wurtzite AlN (P63mc), Zn on Al's site next to Zr on Al's site, charge -1, spin 1/2, about Cs symmetry, nucleus: Al with 4 N at 1.84 to 1.90 Å, 3.26 Å from the atom with the most spin, mean of 2 alike by HSE (remark: the isotropic part lacks core polarization) -> isotropic hyperfine parameter a for ²⁷Al 14.0 MHz, b(²⁷Al) = (A∥ − A_iso)/2 1.17 MHz
theta-Al2O3 (C2/m, No. 12), oxygen divacancy (V_O–V_O), charge +1, spin 1/2, on the O site with 3 Al at a mean 1.83 Å and the O site with 3 Al at a mean 1.79 Å, about C1 symmetry, nucleus: Al with 5 O at 1.84 to 1.98 Å, 3.32 Å from the atom with the most spin by DD-PBE0 on HSE06 geometries (remark: this charge is never the stable one; the isotropic part lacks core polarization) -> isotropic hyperfine parameter a for ²⁷Al 74.3 MHz, b(²⁷Al) = (A∥ − A_iso)/2 7.54 MHz